Simulation summary

- GeSi2 (Imm2), (010) surface, 11.8 Å film, hydrogen-capped: GGA-PBE nucleus-to-nucleus film thickness excluding hydrogen atoms 9.759 Å, smallest separation between two non-hydrogen atoms 2.362 Å
- ordered Si₀.₅Ge₀.₅(100) surface (No. 51), 9.9 Å thick hydrogen-passivated film: GGA-PBE nucleus-to-nucleus film thickness excluding hydrogen atoms 7.935 Å, smallest separation between two non-hydrogen atoms 2.361 Å
- diamond-cubic Ge(111) surface, 6.6 Å thick hydrogen-passivated film: GGA-PBEsol nucleus-to-nucleus film thickness excluding hydrogen atoms 4.002 Å, smallest separation between two non-hydrogen atoms 2.442 Å
- C (Fd-3m), (110) surface, 7.5 Å film, hydrogen-capped: GGA-PBEsol nucleus-to-nucleus film thickness excluding hydrogen atoms 6.240 Å, smallest separation between two non-hydrogen atoms 1.519 Å
- SnSi3 (Fmm2), (100) surface, 8.1 Å film, hydrogen-capped: GGA-PBE nucleus-to-nucleus film thickness excluding hydrogen atoms 6.185 Å, smallest separation between two non-hydrogen atoms 2.351 Å
- hexagonal diamond Sn(10-10) surface, 4.0 Å thick hydrogen-passivated film: GGA-PBEsol nucleus-to-nucleus film thickness excluding hydrogen atoms 1.231 Å, smallest separation between two non-hydrogen atoms 2.787 Å
- R8 Si(10-11) surface, 10.4 Å thick hydrogen-passivated film: GGA-PBEsol nucleus-to-nucleus film thickness excluding hydrogen atoms 9.374 Å, smallest separation between two non-hydrogen atoms 2.322 Å
- SnSiGe2 (P3m1), (11-20) surface, 4.1 Å film, hydrogen-capped: GGA-PBEsol nucleus-to-nucleus film thickness excluding hydrogen atoms 2.152 Å, smallest separation between two non-hydrogen atoms 2.385 Å
- Ge₅Si(010) surface (No. 44), 6.0 Å thick hydrogen-passivated film: GGA-PBEsol nucleus-to-nucleus film thickness excluding hydrogen atoms 3.902 Å, smallest separation between two non-hydrogen atoms 2.391 Å
- SnSi2Ge3 (P3m1), (11-20) surface, 6.1 Å film, hydrogen-capped: r²SCAN nucleus-to-nucleus film thickness excluding hydrogen atoms 4.329 Å, smallest separation between two non-hydrogen atoms 2.386 Å
- SnSi₅(11-20) surface (No. 156), 4.0 Å thick hydrogen-passivated film: GGA-PBEsol nucleus-to-nucleus film thickness excluding hydrogen atoms 2.155 Å, smallest separation between two non-hydrogen atoms 2.339 Å
- ordered Sn₀.₅Ge₀.₅(11-20) surface (No. 166), 6.4 Å thick hydrogen-passivated film: DFT-LDA nucleus-to-nucleus film thickness excluding hydrogen atoms 4.507 Å, smallest separation between two non-hydrogen atoms 2.445 Å
- ordered Si₀.₅Sn₀.₅(010) surface (No. 8), 8.4 Å thick hydrogen-passivated film: GGA-PBEsol nucleus-to-nucleus film thickness excluding hydrogen atoms 6.522 Å, smallest separation between two non-hydrogen atoms 2.337 Å
- beta-SiC(110) surface, 9.3 Å thick hydrogen-passivated film: GGA-PBE nucleus-to-nucleus film thickness excluding hydrogen atoms 7.711 Å, smallest separation between two non-hydrogen atoms 1.875 Å
- SnGeSi4 (Imm2), (010) surface, 8.0 Å film, hydrogen-capped: GGA-PBEsol nucleus-to-nucleus film thickness excluding hydrogen atoms 6.137 Å, smallest separation between two non-hydrogen atoms 2.343 Å
- Sn2SiGe3 (P3m1), (11-20) surface, 8.4 Å film, hydrogen-capped: GGA-PBEsol nucleus-to-nucleus film thickness excluding hydrogen atoms 6.436 Å, smallest separation between two non-hydrogen atoms 2.391 Å
- ordered Sn₀.₂₅Ge₀.₇₅(11-20) surface (No. 160), 4.2 Å thick hydrogen-passivated film: r²SCAN nucleus-to-nucleus film thickness excluding hydrogen atoms 2.159 Å, smallest separation between two non-hydrogen atoms 2.431 Å
- zinc-blende SnC(110) surface (No. 216), 3.6 Å thick hydrogen-passivated film: GGA-PBEsol nucleus-to-nucleus film thickness excluding hydrogen atoms 1.790 Å, smallest separation between two non-hydrogen atoms 2.154 Å
- Ge₂Si(100) surface (No. 31), 3.9 Å thick hydrogen-passivated film: DFT-LDA nucleus-to-nucleus film thickness excluding hydrogen atoms 1.937 Å, smallest separation between two non-hydrogen atoms 2.366 Å
- ordered Ge₀.₄Si₀.₆(001) surface (No. 12), 5.3 Å thick hydrogen-passivated film: GGA-PBEsol nucleus-to-nucleus film thickness excluding hydrogen atoms 4.356 Å, smallest separation between two non-hydrogen atoms 2.334 Å